Calculated properties

Ni5PtFeMn [Pmmm]
functional: DFT-r2SCAN
density of states within about 0.4 eV of the Fermi energy: 0.505 states/eV per atom
spin polarisation near the Fermi level: -39.77 %
largest on-site spin moment: 3.757 μB

NiCo3As3S5 [R3], substitutional Cr impurity at the Co site (CrCo), sublattice concentration 1/6
functional: DFT-HSE06
density of states within about 0.4 eV of the Fermi energy: 0.255 states/eV per atom

AuCo2Hf5 [I4/mcm]
functional: DFT-PBEsol
density of states within about 0.4 eV of the Fermi energy: 1.019 states/eV per atom

Al5CuTi [R3m], substitutional Ge impurity at the Al site (GeAl) (site 4 of 5), sublattice concentration 1/20
functional: DFT-HSE06
density of states within about 0.4 eV of the Fermi energy: 0.472 states/eV per atom

Sc14Hf14Ir20Pd [R3]
functional: DFT-HSE06
density of states within about 0.4 eV of the Fermi energy: 0.258 states/eV per atom

TaHf4C5 [R-3m]
functional: DFT-PBEsol
density of states within about 0.4 eV of the Fermi energy: 0.201 states/eV per atom

Zn3LaMg2 [P6/mmm], substitutional Cu impurity at the Mg site (CuMg), sublattice concentration 1/12
functional: DFT-HSE06
density of states within about 0.4 eV of the Fermi energy: 0.369 states/eV per atom

AlZr4C2Sb [P-6m2], neutral Al on the Zr site (AlZr) (site 2 of 2), 32 atoms/cell
functional: DFT-HSE06
density of states within about 0.4 eV of the Fermi energy: 0.343 states/eV per atom